Calculated properties

When the B_Ge–F_i center in diamond-cubic Ge (at the measured lattice, charge 0, Cs symmetry, atom: the defect's B, with 1 F and 3 Ge as neighbours) is calculated with r2SCAN meta-GGA, the on-site IFC along the stiffest principal axis (rest of the lattice fixed) is 14.7 eV/Å², the intermediate principal value of the onsite force-constant tensor Φii (all other atoms clamped) is 12.6 eV/Å² and the smallest eigenvalue of the on-site force-constant matrix with all other atoms held fixed is 12.4 eV/Å².
We ran r2SCAN meta-GGA on the C_O–Sc_Hf center in monoclinic HfO2 (charge 0, at a 3-fold site of O, C1 symmetry, atom: the defect's C, with 1 O, 2 Hf and 1 Sc as neighbours) and found that its on-site IFC along the stiffest principal axis (rest of the lattice fixed) is 33.4 eV/Å², its intermediate principal value of the onsite force-constant tensor Φii (all other atoms clamped) is 9.30 eV/Å² and its smallest eigenvalue of the on-site force-constant matrix with all other atoms held fixed is 8.15 eV/Å².
We ran r2SCAN meta-GGA on the P_O defect in α-quartz SiO2 (charge +1, C1 symmetry, atom: the defect's P, with 2 Si as neighbours) (remark: the ground state's spin is unsure) and found that its on-site IFC along the stiffest principal axis (rest of the lattice fixed) is 21.0 eV/Å², its intermediate principal value of the onsite force-constant tensor Φii (all other atoms clamped) is 9.13 eV/Å² and its smallest eigenvalue of the on-site force-constant matrix with all other atoms held fixed is 2.29 eV/Å².
We ran r2SCAN meta-GGA on the Zr_Al–H_i center in wurtzite AlN (charge 0, Cs symmetry, atom: the defect's H, with 2 Al, 1 Zr and 1 N as neighbours) and found that its on-site IFC along the stiffest principal axis (rest of the lattice fixed) is 12.6 eV/Å², its intermediate principal value of the onsite force-constant tensor Φii (all other atoms clamped) is 7.69 eV/Å², its smallest eigenvalue of the on-site force-constant matrix with all other atoms held fixed is 5.83 eV/Å² and its ΔZPE (H − D, harmonic approximation) is 82 meV.
When N on B's site next to O on N's site in h-BN (P63/mmc) (at the measured lattice, charge -1, Cs symmetry, atom: the defect's O, with 2 B as neighbours) is calculated with r2SCAN meta-GGA, the on-site IFC along the stiffest principal axis (rest of the lattice fixed) is 51.3 eV/Å², the intermediate principal value of the onsite force-constant tensor Φii (all other atoms clamped) is 27.0 eV/Å² and the smallest eigenvalue of the on-site force-constant matrix with all other atoms held fixed is 7.83 eV/Å².
We ran r2SCAN meta-GGA on the H_i defect in zinc-blende ZnTe (charge -1, C2v symmetry, atom: the defect's H, with 2 Zn as neighbours) and found that its on-site IFC along the stiffest principal axis (rest of the lattice fixed) is 6.97 eV/Å², its intermediate principal value of the onsite force-constant tensor Φii (all other atoms clamped) is 4.62 eV/Å², its smallest eigenvalue of the on-site force-constant matrix with all other atoms held fixed is 1.70 eV/Å² and its ΔZPE (H − D, harmonic approximation) is 57 meV.
When the C_O–Si_Hf center in Hf1 O4 Zr1 (#7) (polar orthorhombic phase, Hf and Zr in alternate (001) planes, charge -2, at a 4-fold site of O, C1 symmetry, atom: the defect's Si, with 3 O and 1 C as neighbours) is calculated with r2SCAN meta-GGA (remark: the structure may be metastable in r2SCAN), the on-site IFC along the stiffest principal axis (rest of the lattice fixed) is 35.9 eV/Å², the intermediate principal value of the onsite force-constant tensor Φii (all other atoms clamped) is 30.8 eV/Å² and the smallest eigenvalue of the on-site force-constant matrix with all other atoms held fixed is 25.2 eV/Å².
When S on C's site next to interstitial F in 4H-SiC (P63mc) (4H polytype, charge 0, Cs symmetry, atom: the defect's F, with 3 Si, 1 S and 4 C as neighbours) is calculated with r2SCAN meta-GGA, the on-site IFC along the stiffest principal axis (rest of the lattice fixed) is 15.1 eV/Å², the intermediate principal value of the onsite force-constant tensor Φii (all other atoms clamped) is 13.9 eV/Å² and the smallest eigenvalue of the on-site force-constant matrix with all other atoms held fixed is 13.0 eV/Å².
We ran r2SCAN meta-GGA on the V_Zn–H_i center in zinc-blende ZnS (charge -1, C3v symmetry, atom: the defect's H, with 1 S as neighbours) and found that its on-site IFC along the stiffest principal axis (rest of the lattice fixed) is 22.5 eV/Å², its intermediate principal value of the onsite force-constant tensor Φii (all other atoms clamped) is 1.14 eV/Å², its smallest eigenvalue of the on-site force-constant matrix with all other atoms held fixed is 1.13 eV/Å² and its ΔZPE (H − D, harmonic approximation) is 64 meV.
We ran r2SCAN meta-GGA on the Si_Al–Si_Al center in alpha-Al2O3 (#167) (charge -2, C3 symmetry, atom: the defect's Si, with 3 O and 1 Si as neighbours) and found that its on-site IFC along the stiffest principal axis (rest of the lattice fixed) is 47.6 eV/Å², its intermediate principal value of the onsite force-constant tensor Φii (all other atoms clamped) is 47.5 eV/Å² and its smallest eigenvalue of the on-site force-constant matrix with all other atoms held fixed is 34.4 eV/Å².
When the Si_Sb–Te_Sb center in GaSb-I (charge 0, Cs symmetry, atom: the defect's Si, with 4 Ga as neighbours) is calculated with r2SCAN meta-GGA, the on-site IFC along the stiffest principal axis (rest of the lattice fixed) is 11.1 eV/Å², the intermediate principal value of the onsite force-constant tensor Φii (all other atoms clamped) is 11.0 eV/Å² and the smallest eigenvalue of the on-site force-constant matrix with all other atoms held fixed is 10.0 eV/Å².
We ran r2SCAN meta-GGA on the F_O–La_Hf center in zircon-type HfSiO4 (charge 0, Cs symmetry, atom: the defect's F, with 1 Si, 1 La and 1 Hf as neighbours) and found that its on-site IFC along the stiffest principal axis (rest of the lattice fixed) is 33.0 eV/Å², its intermediate principal value of the onsite force-constant tensor Φii (all other atoms clamped) is 6.19 eV/Å² and its smallest eigenvalue of the on-site force-constant matrix with all other atoms held fixed is 2.65 eV/Å².
When the Si_Ge–Si_Ge center in alpha-quartz GeO2 (#152) (charge 0, C1 symmetry, atom: one of the defect's two Si, with 4 O as neighbours) is calculated with r2SCAN meta-GGA, the on-site IFC along the stiffest principal axis (rest of the lattice fixed) is 48.2 eV/Å², the intermediate principal value of the onsite force-constant tensor Φii (all other atoms clamped) is 45.0 eV/Å² and the smallest eigenvalue of the on-site force-constant matrix with all other atoms held fixed is 43.0 eV/Å².
We ran r2SCAN meta-GGA on Si on La's site next to interstitial H in hexagonal La2O3 (P-3m1) (charge +2, C1 but nearly Cs symmetry, atom: the defect's H, with 1 O and 3 La as neighbours) (remark: may depend on the cell's size and k-points) and found that its on-site IFC along the stiffest principal axis (rest of the lattice fixed) is 44.3 eV/Å², its intermediate principal value of the onsite force-constant tensor Φii (all other atoms clamped) is 2.52 eV/Å², its smallest eigenvalue of the on-site force-constant matrix with all other atoms held fixed is 1.54 eV/Å² and its ΔZPE (H − D, harmonic approximation) is 87 meV.
When the Si_Ga–Si_Ga center in cubic GaP (charge +1, C2v symmetry, atom: the other of the defect's two Si, with 4 P as neighbours) is calculated with r2SCAN meta-GGA (remark: a nearby empty level may soften the modes too much), the on-site IFC along the stiffest principal axis (rest of the lattice fixed) is 13.2 eV/Å², the intermediate principal value of the onsite force-constant tensor Φii (all other atoms clamped) is 12.6 eV/Å² and the smallest eigenvalue of the on-site force-constant matrix with all other atoms held fixed is 9.36 eV/Å².
When Cd on In's site next to P on In's site in zinc-blende InP (F-43m) (charge -1, C1 symmetry, atom: the defect's P, with 3 P as neighbours) is calculated with r2SCAN meta-GGA, the on-site IFC along the stiffest principal axis (rest of the lattice fixed) is 12.1 eV/Å², the intermediate principal value of the onsite force-constant tensor Φii (all other atoms clamped) is 10.9 eV/Å² and the smallest eigenvalue of the on-site force-constant matrix with all other atoms held fixed is 5.84 eV/Å².
When the Ge_Y–Si_Y center in C-type Y2O3 (charge 0, C1 symmetry, atom: the defect's Si, with 4 O as neighbours) is calculated with r2SCAN meta-GGA, the on-site IFC along the stiffest principal axis (rest of the lattice fixed) is 41.7 eV/Å², the intermediate principal value of the onsite force-constant tensor Φii (all other atoms clamped) is 33.4 eV/Å² and the smallest eigenvalue of the on-site force-constant matrix with all other atoms held fixed is 32.4 eV/Å².
We ran r2SCAN meta-GGA on N on Se's site in zinc-blende ZnSe (F-43m) (charge -1, Td symmetry, atom: the defect's N, with 4 Zn as neighbours) and found that its on-site IFC along the stiffest principal axis (rest of the lattice fixed) is 14.1 eV/Å², its intermediate principal value of the onsite force-constant tensor Φii (all other atoms clamped) is 14.1 eV/Å² and its smallest eigenvalue of the on-site force-constant matrix with all other atoms held fixed is 14.1 eV/Å².
When the B_Ge–O_i center in zinc-blende SiGe (an ordered alloy, charge -1, Cs symmetry, atom: the defect's B, with 1 O and 3 Si as neighbours) is calculated with r2SCAN meta-GGA, the on-site IFC along the stiffest principal axis (rest of the lattice fixed) is 26.3 eV/Å², the intermediate principal value of the onsite force-constant tensor Φii (all other atoms clamped) is 12.2 eV/Å² and the smallest eigenvalue of the on-site force-constant matrix with all other atoms held fixed is 11.8 eV/Å².
When the P_Se–V_W center in 2H-WSe2 (2H polytype, at the measured lattice, charge -2, C1 but nearly Cs symmetry, atom: the defect's P, with 1 Se and 2 W as neighbours) is calculated with r2SCAN meta-GGA (remark: the ground state's spin is unsure; may depend on the cell's size and k-points), the on-site IFC along the stiffest principal axis (rest of the lattice fixed) is 15.6 eV/Å², the intermediate principal value of the onsite force-constant tensor Φii (all other atoms clamped) is 10.4 eV/Å² and the smallest eigenvalue of the on-site force-constant matrix with all other atoms held fixed is 3.52 eV/Å².
We ran r2SCAN meta-GGA on the B_Si defect in sinoite (Si2N2O) (charge +1, C1 symmetry, atom: the defect's B, with 1 O and 3 N as neighbours) and found that its on-site IFC along the stiffest principal axis (rest of the lattice fixed) is 22.2 eV/Å², its intermediate principal value of the onsite force-constant tensor Φii (all other atoms clamped) is 16.0 eV/Å² and its smallest eigenvalue of the on-site force-constant matrix with all other atoms held fixed is 14.7 eV/Å².
When N on O's site next to N on O's site in rhombohedral LaAlO3 (R-3c) (charge +2, C1 symmetry, atom: one of the defect's two N, with 1 N, 2 Al and 4 La as neighbours) is calculated with r2SCAN meta-GGA, the on-site IFC along the stiffest principal axis (rest of the lattice fixed) is 54.6 eV/Å², the intermediate principal value of the onsite force-constant tensor Φii (all other atoms clamped) is 10.2 eV/Å² and the smallest eigenvalue of the on-site force-constant matrix with all other atoms held fixed is 6.21 eV/Å².
We ran r2SCAN meta-GGA on the B_Ga–F_i center in wurtzite GaN (charge 0, C1 but nearly Cs symmetry, atom: the defect's F, with 1 B and 4 N as neighbours) and found that its on-site IFC along the stiffest principal axis (rest of the lattice fixed) is 41.5 eV/Å², its intermediate principal value of the onsite force-constant tensor Φii (all other atoms clamped) is 4.22 eV/Å² and its smallest eigenvalue of the on-site force-constant matrix with all other atoms held fixed is 3.29 eV/Å².
We ran r2SCAN meta-GGA on the Al_Zr–C_O center in m-ZrO2 (charge +2, at a 3-fold site of O, C1 symmetry, atom: the defect's C, with 2 O, 1 Al and 1 Zr as neighbours) and found that its on-site IFC along the stiffest principal axis (rest of the lattice fixed) is 43.9 eV/Å², its intermediate principal value of the onsite force-constant tensor Φii (all other atoms clamped) is 30.8 eV/Å² and its smallest eigenvalue of the on-site force-constant matrix with all other atoms held fixed is 10.5 eV/Å².